Simulation summary

[r2SCAN+U] triclinic Mn7(PO4)6 (P-1): ρ = 3.69 g/cm3, formation energy ΔE_cp relative to the most competing phases = 5 meV atom⁻¹
[r2SCAN+rVV10] tetragonal Hg3BeSe4 (I-42m), (110) slab: E_surf = 0.4 J/m2
[r²SCAN] tetragonal Zr2P3S (P4mm): incompressibility = 132 GPa
[r2SCAN+rVV10] AgZnInTe3 (Cm): ρ = 5.88 g/cm3, formation energy ΔE_cp relative to the most competing phases = 14 meV atom⁻¹, cohesive energy (E_coh) = 2.88 eV/atom
[r2SCAN+U] MgPt3O6 (Cmmm): ΔH_f = -1.2 eV/atom
[r2SCAN+rVV10, harmonic] Sc2SbTe (P63/mmc): RMS displacement of Te along one axis at 298 K (r2SCAN+rVV10) = 0.0841 Å
[AMSET without the carriers' screening of phonons (r2SCAN's bands fitted to HSE06's, with spin-orbit coupling)] tetragonal ordered Mg0.25Zn0.75Se (I-42m): μ_h (AMSET, 600 K) = 12 cm2/V·s, peak thermoelectric power factor (PF) for holes calculated with AMSET at 600 K = 9.9 μW/(cm K²), Seebeck coefficient calculated with AMSET at 600 K and a hole concentration of 10¹⁹ cm⁻³ = 420 μV K⁻¹, ZT_max (p-type, T = 600 K, κ_ph assumed) = 0.41, hole drift mobility along the second-best axis at T = 600 K from AMSET = 12 cm2/V·s, hole POP scattering rate at 600 K (undoped crystal) = 164.4 per ps
[the Boltzmann equation for a metal (on r2SCAN's electron-phonon coupling, with PBEsol's spin-orbit correction)] tetragonal YHfGa6 (P4/mmm): electron λ_mfp (300 K, r2SCAN, any SOC correction applied) = 9.2 nm, phonon contribution to the electrical resistivity at 300 K at the r2SCAN level, with any spin-orbit coupling (SOC) correction included = 17.72 μΩ cm, r2SCAN resistivity of a square wire of width 8 nm at 300 K, including any spin-orbit correction = 36.2 μΩ cm, Drude relaxation time at 300 K (r2SCAN, with any spin-orbit correction) = 8.5 fs, maximum-to-minimum directional resistivity ratio = 1.05, lowest principal resistivity ρ_min at 300 K (phonon scattering only) = 17.20 μΩ cm
[r²SCAN] orthorhombic ZrCu3 (Pmmn): ρ = 8.25 g/cm3, formation energy ΔE_cp relative to the most competing phases = 45 meV atom⁻¹, cohesive energy (E_coh) = 4.48 eV/atom, density of states at the Fermi level = 0.57 per eV per atom
[r2SCANh] monoclinic K2W2O7 (potassium ditungstate) (P2_1/c): static dielectric constant κ = 16
[HSE06] cubic Li4NiAl4Si4 (P-43m): calculated energy gap = 0.0 eV
[Boltzmann equation in r2SCAN] monoclinic Zn2Si2SbAs3 (C2): relative coherence contribution to the lattice thermal conductivity at 300 K (BTE, r2SCAN) = 0.42 %, κ_L anisotropy (max/min) at 300 K from the r²SCAN phonon BTE = 1.11, lowest directional κ_L at 300 K (r2SCAN, phonon BTE) = 15.78 W/(m K), r2SCAN Boltzmann-equation mean phonon linewidth relative to frequency at 300 K = 0.54 %, mean κ_lat at T = 300 K obtained by solving the phonon Boltzmann equation with r2SCAN force constants = 16.55 W/(m K)
[PBEsol] cubic NiRhBe2 (Fm-3m): lowest principal resistivity ρ_min at 300 K (phonon scattering only) = 3.80 μΩ cm, maximum-to-minimum directional resistivity ratio = 1.00, electron-phonon resistivity at 77 K in the Ziman approximation = 0.39 μΩ cm, temperature coefficient of the phonon-limited resistivity at 300 K = 0.424 % per K, Drude scattering time τ at 300 K = 30.2 fs, Drude plasma frequency ω_p from PBEsol = 6.53 eV
[r²SCAN] hexagonal Nb2Mn3Al (P6_3/mmc): ρ = 7.07 g/cm3, formation energy ΔE_cp relative to the most competing phases = -16 meV atom⁻¹, cohesive energy (E_coh) = 4.55 eV/atom, density of states at the Fermi level = 0.57 per eV per atom
[HSE06] orthorhombic K2NaInP2 (Ibam): magnetic moment per atom = 0.0 μB per atom
[r²SCAN] zinc silicate phase III, (310) slab: E_surf = 0.9 J/m2
[r²SCAN] monoclinic Ba2CaUO6 (P2_1/c), (010) slab: E_surf = 1.0 J/m2
[PBEsol] tetragonal Ti2NbBi (P4_2/mmc): ΔH_f = -0.1 eV/atom
[r²SCAN] LaCdGa (P63/mmc): cell volume per atom = 26 Å³ per atom
[r2SCAN+rVV10] orthorhombic AsPO5 (P2_12_12_1), (010) slab: ionization potential = 9.5 eV
[HSE06] monoclinic Ba3Si2As4 (C2/c): minimum vertical separation between the two lowest conduction bands near the CBM (HSE06, up to 5 eV) = 0.13 eV
[r²SCAN] monoclinic Pr6Ga11NbO28 (C2) (remark: 4f moments left out): magnetic moment per atom = 0.0 μB per atom
[strained cells' stresses (r2SCAN)] Na3SbO4 (P2/c): P-wave modulus M as provided to AMSET = 147 GPa
[r2SCAN+rVV10] tetragonal Y3Pd2 (P4/mbm): ρ = 6.70 g/cm3, formation energy ΔE_cp relative to the most competing phases = 22 meV atom⁻¹, cohesive energy (E_coh) = 5.09 eV/atom, density of states at the Fermi level = 0.69 per eV per atom